Task: estimate the r²SCAN result for tetragonal BaCu2GeS4 (space group I-42m).
Answer: enthalpy of formation -0.91 eV atom⁻¹

Q: What does r2SCAN+rVV10 give for cubic ordered Rb0.75K0.25I (space group Pm-3m)?
A: The enthalpy of formation is -1.70 eV atom⁻¹.